Calculated properties

film of Pmmn Ag3Sn(001) on P6_3/mmc Zr(10-11); r2SCAN+rVV10; work of interfacial separation: 2.88 J m-2; minimum distance across the interface d_min: 2.95 angstrom; work function difference (Ag3Sn minus Zr): 0.56 eV
film of P6_3mc CuI(11-20) on Ia-3 Lu2O3(100); r2SCAN+rVV10; work of interfacial separation: 1.01 J m-2; minimum distance across the interface d_min: 1.85 angstrom; potential step due to the interface dipole: 1.33 eV
film of Fd-3m Mg2GeO4(111) on P6_3/mmc WSe2(0001); r2SCAN+rVV10; work of interfacial separation: 0.48 J m-2; minimum distance across the interface d_min: 2.97 angstrom; potential step due to the interface dipole: 0.51 eV
W(110)–TaN-terminated tungsten carbide-type TaN(10−11) interface; r2SCAN+rVV10; work of separation (WoS): 4.62 J m-2; work of adhesion (lesser of the work of separation and twice the metal surface energy): 4.62 J m-2; equilibrium contact angle: 80 deg; separation between the metal and substrate slabs: 1.96 angstrom
film of C2/c Cu6Sn5(110) on P6_3/mmc Cr2AlC(0001); r2SCAN+rVV10; work of interfacial separation: 3.34 J m-2; minimum distance across the interface d_min: 2.48 angstrom; work function difference (Cu6Sn5 minus Cr2AlC): -0.30 eV
film of I4/mmm MoSi2(001) on Pmn2_1 Cu2HgSiS4(110); r2SCAN+rVV10 (remark: this method failed a lab check: work of separation); work of interfacial separation: 1.09 J m-2
film of Cm ScAl3N4(010) [wurtzite (11-20)] on P-3m1 SnSe2(0001); r2SCAN+rVV10; work of interfacial separation: 0.48 J m-2; minimum distance across the interface d_min: 1.92 angstrom; potential step due to the interface dipole: -0.91 eV
film of C2/c Y2GeO5(10-1) on Ibam Ba2ZnAs2(010); r2SCAN+rVV10; work of interfacial separation: 1.08 J m-2; minimum distance across the interface d_min: 2.61 angstrom; potential step due to the interface dipole: 1.08 eV
I4/mcm Ta5Si3(101) on Pmc21 AlGaN2(100) [wurtzite (11-20)]; r2SCAN+rVV10 (remark: this method failed a lab check: work of separation); work of interfacial separation: 2.84 J m-2
film of P4_2/mnm IrO2(110) on Fm-3m NdSb(100); r2SCAN+rVV10; work of interfacial separation: 2.40 J m-2; minimum distance across the interface d_min: 2.27 angstrom; work function difference (IrO2 minus NdSb): 2.09 eV
Mo(110)–Hf-terminated SrHfO3(101) interface; r2SCAN+rVV10 (remark: this method failed a lab check: a work of adhesion's change between two substrates); work of separation (WoS): 1.80 J m-2; work of adhesion (lesser of the work of separation and twice the metal surface energy): 1.80 J m-2; equilibrium contact angle: 118 deg
film of Im-3m Nb(110) on Pnnm FeAs2(101); r2SCAN+rVV10 (remark: this method failed a lab check: work of separation); work of interfacial separation: 3.98 J m-2
film of P2_1/m ZrSe3(001) on R-3m CaUO4(11-20); r2SCAN+rVV10; work of interfacial separation: 0.44 J m-2; minimum distance across the interface d_min: 3.16 angstrom; potential step due to the interface dipole: -0.14 eV
Al(111)–ZrSi2(001) interface; r2SCAN+rVV10; work of separation (WoS): 2.08 J m-2; work of adhesion (lesser of the work of separation and twice the metal surface energy): 2.06 J m-2; equilibrium contact angle: 0 deg; separation between the metal and substrate slabs: 2.00 angstrom
film of P6_3cm YInO3(11-20) on P-3m1 PtS2(0001); r2SCAN+rVV10; work of interfacial separation: 0.45 J m-2; minimum distance across the interface d_min: 2.64 angstrom; potential step due to the interface dipole: 0.31 eV
F-43m InSb(110) on Immm LiC(101); r2SCAN+rVV10; work of interfacial separation: 0.19 J m-2; minimum distance across the interface d_min: 2.97 angstrom; potential step due to the interface dipole: -0.01 eV
P63/mmc LiO(10-12) on P-4m2 InGaSb2(112) [zincblende (110)]; r2SCAN+rVV10; work of interfacial separation: 1.30 J m-2; minimum distance across the interface d_min: 1.95 angstrom; potential step due to the interface dipole: -0.50 eV
P6/mmm BaAg5(0001) on P63/mmc Zr(0001); r2SCAN+rVV10; work of interfacial separation: 2.62 J m-2; minimum distance across the interface d_min: 2.77 angstrom; work function difference (BaAg5 minus Zr): -0.25 eV
film of R-3m CdCN2(01-12) on Pc Ag2ZnSiO4(010); r2SCAN+rVV10; work of interfacial separation: 1.16 J m-2; minimum distance across the interface d_min: 2.05 angstrom; potential step due to the interface dipole: -0.65 eV
film of P4/nmm WO3(001) on I-42m Cu2ZnGeS4(001); r2SCAN+rVV10; work of interfacial separation: 0.48 J m-2; minimum distance across the interface d_min: 1.97 angstrom; potential step due to the interface dipole: 1.79 eV
Fm-3m NiSi2(110) on Fm-3m VN(100); r2SCAN+rVV10; work of interfacial separation: 1.27 J m-2; minimum distance across the interface d_min: 1.80 angstrom; work function difference (NiSi2 minus VN): 0.92 eV
P6422 TaSi2(10-10) on P21/m Ta2Se3(10-1); r2SCAN+rVV10; work of interfacial separation: 1.49 J m-2; minimum distance across the interface d_min: 2.48 angstrom; work function difference (TaSi2 minus Ta2Se3): -0.66 eV
Sb(0001)–SnO2(100) interface; r2SCAN+rVV10 (remark: this method failed a lab check: a work of adhesion's change between two substrates); work of separation (WoS): 0.42 J m-2; work of adhesion (lesser of the work of separation and twice the metal surface energy): 0.42 J m-2
film of Pnma NiGe(011) on P4_2/mnm IrO2(101); r2SCAN+rVV10; work of interfacial separation: 1.78 J m-2; minimum distance across the interface d_min: 1.80 angstrom; work function difference (NiGe minus IrO2): -0.62 eV